According to r2SCAN on r2SCAN+rVV10 geometries, a C atom (bonded to 3 H and C) of intact adsorbed RuCpEt(CO)2 on 0.5 ML O(3-fold hollow)/Mo(110)-(2×1) (areal coverage of 0.89 per square nanometer) has a Bader charge of C (ground state) of -0.01 e, a Bader charge of C (with the core hole, counting its charge) of -1.10 e and an adsorbate's gain of Bader electrons with the core hole (which overstates the charge transfer) of 0.60.
According to rev-vdW-DF2, CH2CHCHCH2O on Ru(10-15) (remark: this method missed its lab check) has a formation energy (against CH4(g), H2O(g) and H2(g)) of 2.04 eV.
According to HSE06 on r2SCAN geometries, an O vacancy (charge +1; the missing O was bonded to 3 In and 1 Zn; nearest metals Zn at 1.8 Å, In at 2.0 Å, In at 2.3 Å, In at 2.5 Å and Ga at 3.6 Å) in amorphous InGaZnO4 (remark: not checked against measurements; a learned potential made the glass; this form is never the stable one in HSE06) has a standard deviation of the whole ESR pattern from In, Ga and H hyperfine splittings of 123.1 mT, a standard deviation of the whole ESR pattern from In, Ga and H hyperfine splittings (without the nucleus that adds most) of 34.4 mT and a participation ratio of the spin (as a share of a cell of about 170 atoms) of 0.062.
At the optB88-vdW//rev-vdW-DF2 level, decomposition of surface-bound W(CH2) to W* and CH2* on Si-terminated tetragonal WSi2 (112) (remark: this method puts whole depositions too far uphill; the surface itself rearranges) shows a reaction energy (each species adsorbed separately) of 0.43 eV.
At the HSE06 ΔSCF on r2SCAN+rVV10 geometries level, a C atom (bonded to H and 2 C; one of 4 alike) of intact adsorbed benzotriazole on OH-terminated m-HfO2(-111) (terminal OH: 2.3 nm⁻², bridging OH: 2.3 nm⁻²) (areal coverage of 0.76 per square nanometer) (remark: not checked against measurements) shows a core-level C 1s binding-energy shift (relative to C bonded to H and 2 C in gaseous benzotriazole, 1.38 and 1.40 Å from its heavy neighbours) of -0.16 eV.
According to GGA-PBEsol, the band of the antisymmetric C-H stretch of CH3 bonded to N (the 2nd highest in wavenumber of 3 such; one mode per cell) at the reacting site after the step O-H* + Mo(NtBu)2(NMe2)2 → O-Mo(NtBu)2(NMe2)* + HNMe2 on (101) surface of α-cristobalite SiO2 with 4.9 Q³ silanols/nm² (cell covering 1.6 square nanometres) (remark: not checked against measurements; the product may have lower forms) has an infrared intensity (per cell, field normal to the surface) of 0.9 km/mol.
According to transition-state theory on optB88-vdW//r2SCAN+rVV10, the reaction [C4H9S]* + WF6 → F* + [C4H9S]WF5 at a full inhibitor layer of butanethiol (bound by BuSH → C4H9S* + ½ H2; 5.6 per nm²) on TiN(100) (clean surface) (at a gas pressure of 10 Pa, in a 1.78 nm² simulation cell) (remark: not checked against measurements; from a constrained structure, not a true saddle; its electronic state is in doubt; the constraint may raise the top; the reference layer relaxed to a lower form; the top may be a constrained point on the way into the layer; with estimated vibrations) has a Arrhenius activation energy of the reaction from the adsorbed state (400 °C) of 1.77 eV and a log10 of the rate constant of the reaction from the adsorbed state in s⁻¹ (400 °C) of -2.4.
According to r2SCAN+rVV10, polar orthorhombic (Pca21) ZrO2 with Sc on 6.25% of the cation sites and compensating vacancies on 1.56% of the O sites (stress-free, one quasi-random Zr30Sc2O63 cell) has an effective coordination number of Sc of 6.2, a mean bond length of Sc of 2.139 Å, an effective coordination number of Zr of 6.7, a mean bond length of Zr of 2.143 Å, an effective coordination number of O of 3.4 and a mean bond length of O of 2.142 Å.
According to DFT-LDA, O-deficient, Y-doped monoclinic HfO2 (P21/c), 6.25% of cation sites holding Y and 1.56% of O sites empty for charge neutrality (coherent with the (111) plane of the polar phase at +2% biaxial strain, in its own most stable orientation, one SQS supercell (Hf30Y2O63)) (remark: not checked against measurements) has a theoretical band gap (counting any defect levels) of 3.49 eV.
At the ωB97X-D3(BJ) level, gaseous Ru(O2CH)2 (name: bis(formato)ruthenium) shows a Ru-O distance (center to ligand) of 2.088 Å, a smallest O-Ru-O angle of 62 degrees and a largest O-Ru-O angle of 180 degrees.
At the HSE06 hybrid DFT level, Sc2Ni2In (space group P4/mbm) (geometry optimized at the r²SCAN level) shows a product ρλ of resistivity and mean free path (constant mean free path, along a) of 37.0 ×10⁻¹⁶ Ω m², a product ρλ of resistivity and mean free path (constant mean free path, along c) of 11.7 ×10⁻¹⁶ Ω m² and a product ρλ of resistivity and mean free path (constant mean free path, from the conductivity's mean over directions) of 21.5 ×10⁻¹⁶ Ω m².
At the r2SCAN+rVV10 level, the reaction [CH3O3S]* + HfCp(NMe2)3 → NMe2* + [CH3O3S]Hf(C5H5)(NMe2)2* (HfCp(NMe2)3 = (cyclopentadienyl)tris(dimethylamido)hafnium) at a full inhibitor layer of methanesulfonic acid (bound by MeSO3H → CH3SO3* + ½ H2; 6.1 per nm²), less one molecule per cell, on clean W(110) surface (cell footprint 1.48 nm²) (remark: not checked against measurements; a lower path may exist; from a constrained structure, not a true saddle) shows a transition-state energy (relative to the separated reactants) of 4.87 eV and an activation barrier (from the adsorbed state) of 5.73 eV.
At the LAK on r2SCAN geometries level, a Ga atom (neighbours O at 1.81, 1.83 and 1.92 Å; H at 1.60 Å; nearest metal Ga at 3.06 Å; 1.6 Å from the defect) at an O vacancy holding two H (charge +2; as one H on metal and a hydroxyl; the missing O was bonded to 2 In and 2 Ga; nearest metals Ga at 2.0 Å, In at 2.2 Å, Ga at 2.2 Å, In at 2.7 Å and Ga at 3.4 Å) in non-crystalline In-Ga oxide of metal composition In:Ga = 3:1 (remark: such values missed their lab check; a learned potential made the glass) shows a quadrupole coupling C_Q of ⁷¹Ga of 19.7 MHz and a field-gradient asymmetry η of 0.37.
At the PBE0-D3(BJ)//ωB97X-D3(BJ) level, the polar dissociation of an isolated ZrHCl3 molecule to ZrCl3⁺ and H⁻ by electron impact (remark: not checked against measurements) shows a thermochemical threshold energy at 0 K of 10.03 eV.
According to r2SCAN molecular dynamics, one impact of a neutral 50 eV Ar atom on clean Si(100) (p(2×2), buckled dimers) (incident at 75° from the normal, on a line that passes 0.90 Å from Si at the top and 1.96 Å from Si 0.7 Å below the top, slab at 0 K) (remark: not checked against measurements; one trajectory, not a mean) has a number of the slab's bonds left broken (between the atoms that remain, after relaxing) of 0.00.
At the r2SCAN meta-GGA level, an O atom (bonded to 3 In and 1 Zn; 3.24 Å from the defect) at an O vacancy holding two H (charge 0; as two H on metals; the missing O was bonded to 3 In and 1 Zn; nearest metals In at 2.0 Å, In at 2.5 Å, Zn at 2.5 Å, In at 2.7 Å and In at 2.8 Å) in amorphous In-Ga-Zn oxide (In:Ga:Zn = 5:1:3) (remark: not checked against measurements; a learned potential made the glass; includes a lasting rearrangement of the glass; with the core hole its sign may differ) shows an initial-state O 1s binding-energy shift (relative to its element's mean in the defect-free film) of 0.67 eV and an initial-state O 1s binding-energy shift (relative to the same atom without the defect) of 0.33 eV.
According to r2SCAN+rVV10, the reaction HCl(g) → HCl(surface, split or whole) on α-Al2O3(0001) (initially bare) at a coverage of 0.7 HCl/nm² (simulation cell with a 1.37 nm² cross-section parallel to the surface) (remark: not checked against measurements) has a mean reaction energy (from zero up to this coverage) of -2.25 eV.
At the RPBE on r2SCAN geometries level, vacancy-mediated migration of tungsten in Ir (space group Fm-3m) (on the Ir sublattice, in a pair with one Ir vacancy) (remark: the same calculation in r2SCAN missed its lab check on differences between solutes) shows an activation energy of diffusion with equilibrium vacancies of 4.45 eV and an activation energy of diffusion at a fixed vacancy concentration of 2.97 eV.
At the B2GP-PLYP-D3(BJ)//ωB97X-D3(BJ) level, gas-phase dissociative attachment (e + SiH3(NSi2H6) → NSi2H6⁻ + SiH3) (remark: not checked against measurements) shows a thermochemical threshold energy at 0 K of 1.76 eV.
According to LAK on r2SCAN geometries, an In atom (bonded to 6 O; 3.24 Å from the defect) at an O vacancy holding two H (charge 0; as two H on metals; the missing O was bonded to 1 In, 1 Ga and 1 Zn; nearest metals Zn at 1.5 Å, Ga at 2.0 Å, In at 2.2 Å, Ga at 2.8 Å and Zn at 3.7 Å) in amorphous In-Ga-Zn-O (In:Ga:Zn = 2:1:1) (remark: such values missed their lab check, which had only other elements; a learned potential made the glass) has a quadrupole coupling C_Q of ¹¹⁵In of 192 MHz.
At the r2SCAN-D4//ωB97X-D3(BJ) level, electron-impact dissociative attachment of ScOBr gas forming ScO and Br⁻ (remark: not checked against measurements) shows a thermochemical threshold energy at 0 K of 0.93 eV.
At the rev-vdW-DF2 level, the dissociation step AlH(N(CH3)3)(ad) → AlH(ad) + N(CH3)3(ad) on the Co(0001) slab (remark: this method puts whole depositions too far uphill) shows a reaction energy (each species adsorbed separately) of 0.31 eV.
According to HISS, an O vacancy with added H near the interface of amorphous Al2O3 on amorphous InGaZnO4 (6.6 Å into the amorphous InGaZnO4 from interface 2) (remark: one site in one model; the glass itself may hold the carrier; the passivant doesn't stay bonded at the defect; includes a wider rearrangement of the stack; the same calculation in HSE06 missed its lab check) has a transition level above valence band of amorphous InGaZnO4 (+3/+1) of 3.14 eV.
According to PBEsol on r2SCAN+rVV10 geometries, anatase-type TiO2 with Ti-site co-doping by 2 Ga and 1 Mo per 16 formula units (lowest-energy configuration found, relaxed to zero stress, space group P-4m2, parent anatase axes with a ≤ b) (remark: not checked against measurements) has a mean Born effective charge of Ti along a of 6.40 e, a mean Born effective charge of Ti along b of 6.40 e, a mean Born effective charge of Ti along c of 5.54 e, a mean Born effective charge of Ga along a of 4.20 e, a mean Born effective charge of Ga along b of 4.20 e and a mean Born effective charge of Ga along c of 3.77 e.
According to r2SCAN-D4//ωB97X-D3(BJ), the gas-phase dissociative ionization e⁻ + SF → S⁺ + F + 2 e⁻ (remark: not checked against measurements) has a thermochemical threshold energy at 0 K of 14.09 eV.
At the PBE0-D3(BJ)//ωB97X-D3(BJ) level, gas-phase negative ion formation via e⁻ + TaClBr4 → TaBr4⁻ + Cl (remark: not checked against measurements) shows a thermochemical threshold energy at 0 K of 1.49 eV.
According to RPBE//r2SCAN+rVV10, the reaction Hf* + 4 F* + 2 HNMe2(g) → Hf vacancy + HfF2(NMe2)2(g) + 2 HF(g) at a top Hf atom (originally bonded to 6 F) on amorphous HfF4 (simulation cell with a 1.39 nm² cross-section parallel to the surface) (remark: r2SCAN+rVV10 missed its lab check on which materials etch; one site of one small amorphous model) has an overall reaction energy per atom removed of 3.15 eV.
At the r2SCAN+rVV10 level, vacancy-compensated Gd-doped HfO2 in the antipolar Pbca structure, 6.25% Gd on cation sites, 1.56% V_O on O sites (σ = 0, single SQS configuration, Hf30Gd2O63) shows a volume per cation site of 33.41 Å³.
At the harmonic transition-state theory on optB88-vdW//rev-vdW-DF2 level, the reaction Cu(dmap)2* → Cu(dmap)* + dmap* on Cu(111) (dmap: 1-dimethylamino-2-propoxide) (remark: the same calculation in rev-vdW-DF2 missed its lab check on barriers; the saddle has no imaginary mode on a rigid slab) shows a log10 of the forward rate constant in s⁻¹ (200 °C) of 9.3, a log10 of the forward rate constant in s⁻¹ (300 °C) of 9.8, a log10 of the forward rate constant in s⁻¹ (400 °C) of 10.2, a log10 of the backward rate constant in s⁻¹ (300 °C, per site at unit coverages) of 7.3 and a log10 of the reaction probability per collision from the gas (300 °C) of 0.0.
At the r2SCAN+rVV10//rev-vdW-DF2 level, adsorbed Al(Me-amd)(CH3) on IrAl(110) with Al/Ir termination (Me-amd: N,N'-dimethylacetamidinate) (remark: the same calculation in rev-vdW-DF2 missed its lab check) shows a formation energy (against Al(s), CH4(g), NH3(g) and H2(g)) of 2.21 eV.
According to B2GP-PLYP-D3(BJ)//ωB97X-D3(BJ), the PH(OH) + H⁺ + 2e⁻ channel in the electron ionization of gas-phase PH2(OH) (remark: not checked against measurements) has a thermochemical threshold energy at 0 K of 16.73 eV.
According to PBEsol on HSE06 geometries, an arsenic-for-oxygen substitution (As_{O}) in monoclinic ZrO2 (charge 0, spin 1/2, on the O site with 3 Zr at a mean 2.09 Å, about C1 symmetry, nucleus: O with 4 Zr at 2.18 to 2.27 Å, 2.81 Å from the atom with the most spin) (remark: this charge is never the stable one) has an isotropic ¹⁷O hyperfine coupling a of -34.4 MHz, an axial ¹⁷O hyperfine coupling b (A∥ = a + 2b) of -10.0 MHz, a quadrupole coupling eQVzz/h of ¹⁷O of -0.59 MHz and a net spin on the atom (in its Voronoi cell) of 0.078 electrons.